Relaxed structures from a DFT study of N on C's site at the Lomer edge dislocation in C (Fd-3m)

They can include metastable forms and reference structures, such as a clean host or a free molecule. Learned potentials proposed many of the starting structures, and made any amorphous part.

The defect in the dipole's cell (C559N, charge -1), relaxed in r2SCAN:
560
Lattice="12.608 -12.6352 -1.2587 12.6073 12.6352 1.2585 0 0 10.0687" pbc="T T T"
C 12.599 -11.272 0
C 13.975 -10.379 0
C 11.46 -10.335 0.001
C 12.906 -7.666 -0.001
C 15.444 -7.687 -0.002
C 7.97 -7.571 0.002
C 10.432 -7.631 0
C 11.684 -6.758 -0.001
C 14.188 -6.77 -0.002
C 16.751 -6.781 -0.003
C 6.72 -6.735 0.003
C 9.219 -6.742 0
C 5.48 -4.229 0.003
C 7.962 -4.229 0.002
C 10.399 -4.131 0
C 12.867 -4.068 -0.001
C 15.413 -4.032 -0.004
C 18.016 -3.971 -0.008
C 20.639 -3.968 -0.004
C 6.721 -3.431 0.002
C 4.309 -3.302 0.002
C 9.134 -3.302 0.001
C 11.559 -3.189 0
C 14.065 -3.146 -0.003
C 16.648 -3.087 -0.012
C 22.008 -3.083 -0.004
C 19.323 -3 -0.01
C 5.922 -0.845 0.001
C 7.522 -0.845 0.001
C 0.979 -0.471 0.001
C 3.493 -0.544 0.001
C 9.953 -0.544 0.001
C 12.47 -0.471 0.001
C 15.018 -0.416 0.002
C 23.663 -0.42 -0.001
C 21.084 -0.298 -0.007
C 16.595 -2.172 1.245
C 19.322 -2.07 1.248
C 17.809 -1.179 1.241
C 12.46 -12.159 1.258
C 14.062 -9.484 1.258
C 11.555 -9.441 1.258
C 12.864 -8.562 1.258
C 15.41 -8.6 1.257
C 10.396 -8.5 1.259
C 6.721 -5.898 1.262
C 9.221 -5.892 1.259
C 11.685 -5.874 1.258
C 14.189 -5.861 1.256
C 16.752 -5.851 1.255
C 19.329 -5.845 1.255
C 5.468 -5.064 1.262
C 7.974 -5.064 1.261
C 10.434 -5.001 1.258
C 12.908 -4.965 1.257
C 15.445 -4.944 1.254
C 18.034 -4.903 1.253
C 6.722 -2.622 1.26
C 4.375 -2.436 1.261
C 9.069 -2.436 1.26
C 11.47 -2.296 1.258
C 13.985 -2.25 1.256
C 22.077 -2.178 1.256
C 5.636 -1.673 1.26
C 7.808 -1.673 1.26
C 3.313 -1.432 1.26
C 10.132 -1.432 1.259
C 12.609 -1.358 1.258
C 15.15 -1.304 1.253
C 23.519 -1.307 1.257
C 20.897 -1.174 1.251
C 5.165 1.191 1.259
C 8.279 1.191 1.259
C 2.529 1.312 1.259
C 10.915 1.312 1.26
C 13.454 1.364 1.262
C 15.934 1.44 1.267
C 22.724 1.436 1.26
C 20.386 1.665 1.266
C 6.721 2.077 1.258
C 3.973 2.187 1.258
C 9.47 2.187 1.259
C 12.076 2.257 1.261
C 14.59 2.306 1.268
C 21.654 2.437 1.264
C 16.984 2.459 1.322
C 19.293 2.607 1.283
C 5.426 4.907 1.256
C 8.016 4.907 1.257
C 10.605 4.949 1.259
C 13.143 4.971 1.262
C 15.615 5.006 1.267
C 18.075 5.067 1.264
C 6.721 5.849 1.256
C 9.298 5.856 1.258
C 11.861 5.866 1.26
C 14.365 5.879 1.262
C 16.828 5.896 1.263
C 15.652 8.505 1.261
C 10.637 8.606 1.257
C 13.184 8.567 1.26
C 14.492 9.447 1.26
C 11.986 9.49 1.258
N 18.193 1.771 1.444
C 12.603 -11.272 2.517
C 13.977 -10.379 2.516
C 11.466 -10.333 2.517
C 12.907 -7.665 2.516
C 15.445 -7.687 2.515
C 7.976 -7.561 2.522
C 10.435 -7.628 2.517
C 11.685 -6.756 2.517
C 14.189 -6.77 2.515
C 16.752 -6.78 2.514
C 6.721 -6.729 2.523
C 9.223 -6.736 2.52
C 5.48 -4.228 2.521
C 7.963 -4.229 2.519
C 10.399 -4.13 2.518
C 12.867 -4.068 2.515
C 15.414 -4.029 2.511
C 18.018 -3.967 2.511
C 20.641 -3.967 2.512
C 6.722 -3.431 2.52
C 4.309 -3.302 2.52
C 9.135 -3.302 2.518
C 11.559 -3.189 2.517
C 14.066 -3.145 2.513
C 16.653 -3.081 2.506
C 22.01 -3.085 2.514
C 19.331 -2.994 2.509
C 5.921 -0.845 2.519
C 7.522 -0.846 2.519
C 0.977 -0.471 2.518
C 3.492 -0.544 2.518
C 9.952 -0.544 2.518
C 12.467 -0.471 2.517
C 15.003 -0.421 2.515
C 23.654 -0.421 2.516
C 17.605 -0.291 2.497
C 21.039 -0.307 2.512
C 4.998 0.314 2.518
C 8.445 0.314 2.518
C 2.389 0.427 2.518
C 11.054 0.427 2.518
C 13.591 0.477 2.518
C 16.103 0.554 2.518
C 22.55 0.553 2.518
C 18.502 0.892 2.545
C 20.111 0.86 2.517
C 6.721 3.001 2.517
C 4.04 3.091 2.516
C 9.402 3.091 2.518
C 11.987 3.152 2.52
C 14.488 3.201 2.526
C 16.892 3.336 2.547
C 21.738 3.308 2.518
C 19.331 3.449 2.526
C 5.408 3.973 2.516
C 8.034 3.973 2.516
C 10.639 4.036 2.518
C 13.183 4.076 2.522
C 15.64 4.153 2.537
C 18.084 4.243 2.528
C 20.569 4.239 2.523
C 16.827 6.745 2.522
C 9.298 6.785 2.516
C 11.86 6.775 2.518
C 14.363 6.764 2.521
C 15.615 7.636 2.52
C 8.016 7.734 2.513
C 10.605 7.692 2.516
C 13.142 7.671 2.519
C 14.582 10.34 2.519
C 12.072 10.384 2.518
C 13.445 11.277 2.518
C 12.463 -12.159 3.775
C 14.063 -9.484 3.775
C 11.558 -9.441 3.775
C 12.865 -8.562 3.775
C 15.411 -8.6 3.774
C 10.399 -8.498 3.775
C 6.722 -5.896 3.781
C 9.223 -5.89 3.778
C 11.686 -5.873 3.775
C 14.189 -5.861 3.772
C 16.752 -5.851 3.771
C 19.329 -5.845 3.772
C 5.468 -5.063 3.781
C 7.975 -5.063 3.779
C 10.435 -5 3.777
C 12.908 -4.965 3.774
C 15.445 -4.943 3.77
C 18.034 -4.902 3.77
C 6.722 -2.622 3.778
C 4.375 -2.436 3.778
C 9.068 -2.436 3.777
C 11.469 -2.296 3.776
C 13.98 -2.251 3.773
C 16.585 -2.177 3.764
C 22.074 -2.181 3.772
C 19.332 -2.069 3.768
C 5.636 -1.672 3.778
C 7.808 -1.673 3.777
C 3.312 -1.432 3.777
C 10.131 -1.432 3.777
C 12.606 -1.358 3.775
C 15.141 -1.305 3.772
C 23.517 -1.306 3.774
C 17.773 -1.174 3.761
C 20.881 -1.186 3.77
C 5.165 1.191 3.776
C 8.278 1.191 3.776
C 2.53 1.312 3.776
C 10.912 1.312 3.777
C 13.447 1.364 3.778
C 15.917 1.442 3.782
C 22.735 1.439 3.775
C 18.24 1.684 3.801
C 20.41 1.68 3.775
C 6.721 2.077 3.775
C 3.973 2.187 3.775
C 9.469 2.187 3.776
C 12.073 2.257 3.778
C 14.581 2.304 3.782
C 21.673 2.443 3.775
C 16.975 2.451 3.794
C 19.328 2.635 3.783
C 5.426 4.907 3.773
C 8.016 4.907 3.774
C 10.605 4.949 3.777
C 13.14 4.973 3.781
C 15.607 5.017 3.789
C 18.074 5.076 3.784
C 6.721 5.85 3.773
C 9.298 5.856 3.775
C 11.86 5.867 3.778
C 14.36 5.885 3.784
C 16.825 5.902 3.783
C 15.651 8.506 3.779
C 10.638 8.605 3.775
C 13.184 8.567 3.778
C 14.492 9.447 3.778
C 11.986 9.489 3.776
C 12.604 -11.272 5.034
C 13.978 -10.379 5.033
C 11.468 -10.334 5.033
C 12.907 -7.665 5.033
C 15.444 -7.687 5.031
C 7.975 -7.566 5.038
C 10.435 -7.629 5.034
C 11.685 -6.756 5.034
C 14.188 -6.771 5.031
C 16.751 -6.781 5.03
C 6.721 -6.733 5.04
C 9.222 -6.739 5.037
C 5.481 -4.229 5.039
C 7.963 -4.229 5.038
C 10.398 -4.131 5.036
C 12.866 -4.069 5.032
C 15.411 -4.032 5.027
C 18.016 -3.969 5.027
C 20.641 -3.97 5.03
C 6.722 -3.431 5.037
C 4.309 -3.302 5.038
C 9.134 -3.302 5.037
C 11.558 -3.189 5.035
C 14.064 -3.147 5.031
C 16.648 -3.086 5.024
C 22.009 -3.086 5.031
C 19.329 -2.996 5.027
C 5.922 -0.845 5.036
C 7.522 -0.846 5.036
C 0.978 -0.471 5.035
C 3.492 -0.544 5.035
C 9.951 -0.545 5.035
C 12.465 -0.471 5.035
C 14.999 -0.423 5.033
C 23.658 -0.422 5.033
C 17.603 -0.306 5.024
C 21.05 -0.309 5.029
C 4.998 0.314 5.035
C 8.445 0.314 5.035
C 2.39 0.427 5.035
C 11.053 0.427 5.035
C 13.588 0.476 5.035
C 16.1 0.551 5.034
C 22.556 0.55 5.032
C 18.528 0.856 5.027
C 20.129 0.853 5.027
C 6.721 3 5.034
C 4.04 3.091 5.033
C 9.402 3.091 5.035
C 11.987 3.152 5.037
C 14.491 3.196 5.041
C 16.912 3.313 5.047
C 21.743 3.31 5.033
C 19.33 3.443 5.037
C 5.408 3.973 5.032
C 8.034 3.973 5.034
C 10.639 4.036 5.036
C 13.184 4.075 5.039
C 15.649 4.14 5.044
C 18.087 4.238 5.041
C 20.571 4.238 5.037
C 16.827 6.746 5.041
C 9.298 6.784 5.033
C 11.86 6.775 5.037
C 14.363 6.765 5.041
C 15.615 7.636 5.04
C 8.017 7.733 5.031
C 10.605 7.692 5.034
C 13.142 7.671 5.038
C 14.582 10.34 5.036
C 12.07 10.384 5.034
C 13.444 11.277 5.035
C 12.463 -12.159 6.292
C 14.063 -9.484 6.292
C 11.558 -9.442 6.292
C 12.865 -8.562 6.292
C 15.411 -8.6 6.291
C 10.399 -8.5 6.292
C 6.721 -5.9 6.298
C 9.22 -5.895 6.297
C 11.685 -5.875 6.293
C 14.188 -5.864 6.289
C 16.751 -5.854 6.287
C 19.329 -5.847 6.289
C 5.468 -5.066 6.298
C 7.974 -5.066 6.297
C 10.433 -5.002 6.295
C 12.907 -4.966 6.291
C 15.442 -4.948 6.286
C 18.032 -4.905 6.286
C 6.722 -2.622 6.295
C 4.375 -2.436 6.296
C 9.068 -2.436 6.295
C 11.468 -2.296 6.293
C 13.978 -2.253 6.29
C 16.577 -2.186 6.281
C 22.075 -2.182 6.289
C 19.329 -2.077 6.285
C 5.636 -1.672 6.295
C 7.808 -1.673 6.295
C 3.313 -1.432 6.295
C 10.131 -1.432 6.294
C 12.605 -1.359 6.293
C 15.139 -1.309 6.289
C 23.518 -1.307 6.292
C 17.762 -1.187 6.279
C 20.886 -1.186 6.287
C 5.166 1.191 6.293
C 8.278 1.191 6.294
C 2.531 1.312 6.293
C 10.913 1.311 6.295
C 13.448 1.363 6.296
C 15.923 1.435 6.297
C 22.738 1.438 6.291
C 18.244 1.674 6.261
C 20.42 1.68 6.279
C 6.721 2.076 6.293
C 3.974 2.187 6.292
C 9.47 2.187 6.294
C 12.074 2.256 6.295
C 14.585 2.3 6.298
C 16.986 2.439 6.294
C 21.677 2.444 6.287
C 19.33 2.627 6.284
C 5.426 4.906 6.29
C 8.016 4.907 6.292
C 10.606 4.948 6.294
C 13.143 4.97 6.298
C 15.617 5.004 6.303
C 18.076 5.068 6.3
C 6.721 5.849 6.29
C 9.299 5.855 6.292
C 11.861 5.866 6.295
C 14.366 5.878 6.3
C 16.828 5.896 6.3
C 15.651 8.505 6.297
C 10.638 8.604 6.292
C 13.184 8.567 6.296
C 14.492 9.447 6.296
C 11.986 9.489 6.294
C 15.444 -7.688 7.549
C 14.188 -6.771 7.549
C 16.751 -6.782 7.548
C 15.409 -4.038 7.542
C 18.014 -3.975 7.542
C 20.64 -3.971 7.546
C 14.063 -3.147 7.549
C 16.639 -3.098 7.538
C 22.009 -3.087 7.548
C 19.328 -3.006 7.543
C 15.003 -0.424 7.55
C 23.659 -0.422 7.55
C 17.604 -0.314 7.53
C 21.049 -0.308 7.543
C 22.556 0.549 7.549
C 18.538 0.849 7.49
C 20.129 0.854 7.526
C 21.744 3.307 7.549
C 5.408 3.973 7.55
C 9.298 6.784 7.55
C 8.017 7.731 7.548
C 12.605 -11.272 7.551
C 13.978 -10.379 7.551
C 11.467 -10.336 7.551
C 12.906 -7.666 7.551
C 7.968 -7.577 7.558
C 10.432 -7.633 7.553
C 11.683 -6.758 7.552
C 9.218 -6.745 7.556
C 5.481 -4.229 7.555
C 7.962 -4.229 7.554
C 10.398 -4.131 7.553
C 12.865 -4.069 7.55
C 6.721 -3.431 7.554
C 4.309 -3.302 7.554
C 9.134 -3.303 7.553
C 11.558 -3.189 7.552
C 5.922 -0.845 7.553
C 7.522 -0.845 7.553
C 0.979 -0.471 7.552
C 3.493 -0.544 7.553
C 9.952 -0.545 7.553
C 12.467 -0.471 7.553
C 4.998 0.314 7.552
C 8.446 0.314 7.553
C 2.39 0.427 7.552
C 11.055 0.427 7.553
C 13.591 0.475 7.553
C 16.109 0.542 7.55
C 6.721 3 7.551
C 4.04 3.091 7.55
C 9.403 3.091 7.552
C 11.989 3.151 7.554
C 14.497 3.19 7.558
C 16.927 3.292 7.565
C 19.331 3.426 7.551
C 8.034 3.973 7.551
C 10.64 4.035 7.553
C 13.188 4.072 7.556
C 15.66 4.126 7.562
C 18.091 4.226 7.557
C 20.568 4.229 7.553
C 16.828 6.742 7.557
C 11.861 6.774 7.553
C 14.366 6.76 7.557
C 15.616 7.634 7.556
C 10.605 7.691 7.551
C 13.143 7.669 7.555
C 14.582 10.34 7.553
C 12.071 10.384 7.551
C 13.445 11.277 7.552
C 12.462 -12.16 8.81
C 14.062 -9.484 8.809
C 11.554 -9.444 8.811
C 12.863 -8.563 8.81
C 15.41 -8.6 8.809
C 10.393 -8.504 8.812
C 6.721 -5.9 8.813
C 9.22 -5.894 8.812
C 11.685 -5.874 8.81
C 14.189 -5.862 8.808
C 16.751 -5.853 8.805
C 19.328 -5.846 8.806
C 5.468 -5.066 8.813
C 7.974 -5.066 8.812
C 10.434 -5.002 8.811
C 12.907 -4.966 8.809
C 15.444 -4.946 8.805
C 18.032 -4.905 8.804
C 6.722 -2.622 8.812
C 4.375 -2.436 8.812
C 9.068 -2.436 8.812
C 11.469 -2.296 8.811
C 13.98 -2.25 8.809
C 16.571 -2.199 8.787
C 22.072 -2.18 8.804
C 19.313 -2.084 8.795
C 5.636 -1.673 8.812
C 7.808 -1.673 8.812
C 3.313 -1.432 8.811
C 10.131 -1.432 8.811
C 12.607 -1.358 8.811
C 15.146 -1.308 8.807
C 23.52 -1.306 8.808
C 17.766 -1.221 8.784
C 20.88 -1.184 8.803
C 5.165 1.191 8.81
C 8.279 1.191 8.811
C 2.531 1.312 8.81
C 10.915 1.311 8.812
C 13.454 1.361 8.813
C 15.934 1.429 8.821
C 22.74 1.437 8.809
C 18.282 1.614 8.76
C 20.431 1.674 8.797
C 6.721 2.077 8.81
C 3.973 2.186 8.81
C 9.47 2.187 8.811
C 12.076 2.256 8.813
C 14.592 2.297 8.815
C 17.013 2.407 8.826
C 21.679 2.441 8.805
C 19.331 2.602 8.803
C 5.426 4.906 8.808
C 8.016 4.907 8.809
C 10.606 4.948 8.811
C 13.145 4.969 8.814
C 15.622 4.997 8.819
C 18.076 5.061 8.816
C 6.721 5.849 8.807
C 9.299 5.855 8.809
C 11.862 5.865 8.812
C 14.368 5.874 8.816
C 16.83 5.892 8.816
C 19.327 5.897 8.815
C 15.652 8.505 8.813
C 10.638 8.604 8.809
C 13.184 8.567 8.812
C 14.492 9.446 8.812
C 11.986 9.489 8.81
C 18.731 0.593 9.72
C 17.699 -0.338 10.025
C 20.123 0.828 10.037
C 4.998 0.314 10.069
C 8.446 0.314 10.07
C 2.39 0.427 10.069
C 11.055 0.427 10.07
C 13.595 0.476 10.071
C 22.554 0.545 10.069
C 16.119 0.564 10.079
C 6.721 3 10.068
C 4.04 3.091 10.068
C 9.403 3.091 10.069
C 11.99 3.151 10.071
C 14.498 3.19 10.075
C 16.934 3.284 10.087
C 21.734 3.299 10.071
C 19.308 3.401 10.072
C 5.408 3.973 10.067
C 8.034 3.973 10.068
C 10.64 4.036 10.07
C 13.188 4.072 10.073
C 15.662 4.123 10.08
C 18.088 4.222 10.075
C 20.556 4.214 10.076
C 16.828 6.742 10.073
C 9.298 6.784 10.067
C 11.861 6.774 10.07
C 14.365 6.761 10.072
C 15.616 7.634 10.072
C 8.016 7.732 10.065
C 10.605 7.692 10.068
C 13.143 7.67 10.07
C 14.582 10.34 10.07
C 12.071 10.385 10.068
C 13.446 11.277 10.069
